Simulation summary

DFT (r2SCAN) gives NaH$_{2}$As$_{3}$O$_{9}$ (space group P$\bar{1}$, #2) a C$_{44}$ of 14.2 GPa, a C$_{55}$ of 37.5 GPa, a C$_{66}$ of 30.5 GPa, a C$_{14}$ of 0.9 GPa, a C$_{15}$ of -15.2 GPa and a C$_{16}$ of 10.2 GPa.